DFT results

| formula | symmetry | functional | remark | ΔHf [eV atom⁻¹] |
|---|---|---|---|---|
| CuGa2AsSe2 | I-4m2 | PET-MAD-S 1.6 (machine-learned potential) | - | -0.5 |
| Pd2AsTe3 | P-3m1 | LDA | doubtful: it includes the strain energy of another functional's geometry | -0.3 |
| AsSO | I4/mmm | SevenNet-0 (machine-learned potential) | - | -0.3 |
| FeIr2Ge | Fm-3m | LDA | doubtful: it includes the strain energy of another functional's geometry | 0.1 |
| cubic bismuth stannate | - | TM | - | -1.7 |
| NaNCO | Cm | rVV10 | - | -1.0 |
| ZrTaAl | P63/mmc | PBEsol | - | -0.3 |
| NiPd3InSb | P3m1 | MACE-MPA-0 (machine-learned potential) | - | -0.3 |
| Fe3Cu2 | P-3m1 | PBEsol | - | 0.6 |
| MnRh2Ga | I4/mmm | MACE-MPA-0 (machine-learned potential) | - | -0.6 |
| Lu3ZnN | P4/mmm | SevenNet-0 (machine-learned potential) | - | -0.8 |
| Ga2AlSbSe3 | Cm | PET-MAD-S 1.6 (machine-learned potential) | - | -0.6 |
| ordered Ba0.25Sr0.5Ca0.25MgCoSn2 | I4/mmm | HSE06 | - | -0.1 |
| Cs2GeBr4 | I4/mmm | MS0 | - | -1.5 |
| RbVBr3 | P63/mmc | PBEsol | - | -1.3 |
| Co3Zn2Sn | P-3m1 | HSE06 | doubtful: it includes the strain energy of another functional's geometry | 0.2 |